Calculated properties

r²SCAN gives Ge-doped t-Hf₀.₇₅Zr₀.₂₅O₂ (P42/nmc, 3.12% Ge on cation sites) (fully relaxed, single Hf₂₃Zr₈GeO₆₄ SQS) (remark: not checked against measurements) a mean optical permittivity of 4.80.